amorphous InZnO_x (In/Zn = 1/1), O atom (neighbours Zn at 2.00 Å (which has 4 O), Zn at 2.01 Å (4 O), In at 2.09 Å (5 O), In at 2.25 Å (6 O)), quenched, defect-free, sample ID 4
functional: r²SCAN
remark: not checked against measurements; a learned potential made the glass
initial-state O 1s core-level shift (CLS) from the mean O binding energy in the defect-free film: 0.04 eV

amorphous indium gallium zinc oxide with an atomic ratio of In:Ga:Zn = 5:1:3, O atom (bonded to 1 In, 1 Ga and 1 Zn; 3.22 Å from the defect) at an O vacancy (charge +2; the missing O was bonded to 2 In, 1 Ga and 1 Zn; nearest metals In at 2.3 Å, In at 2.3 Å, Zn at 2.5 Å, Ga at 2.9 Å and In at 3.3 Å)
functional: r²SCAN
remark: not checked against measurements; a learned potential made the glass; the structure isn't a minimum in HSE06; includes a lasting rearrangement of the glass; without the cell's charged background, about 0.2 eV higher per unit of positive charge; with the core hole its sign may differ
initial-state O 1s core-level shift (CLS) from the mean O binding energy in the defect-free film: -0.04 eV
defect-induced initial-state shift in the O 1s binding energy of the same atom: -0.04 eV